LuMoO4Br in P-1, +0.8% uniaxial strain along [001]; PBEsol (remark: without LO-TO splitting); ω_max(Γ): 943 1/cm
ZnBaO2 in Cmcm; B1WC; calculated bandgap energy: 3.60 eV
ThCa2S4 in Cmmm, uniaxial [001] strain of -4.5%; r2SCAN; longest Th bond length in the first coordination shell: 2.791 Å; average transverse strain: 1.235 %
Zn5MgS2Te4 in Cm; r2SCAN; average electron effective mass: 0.15 m_0